formula & symmetry & method & effective mass of electrons [m_e] \\
\hline
KLi$_{2}$Na$_{2}$Rb$_{3}$Te$_{4}$ & Fmm2, No. 42 & hybrid DFT (HSE06) & 0.24 \\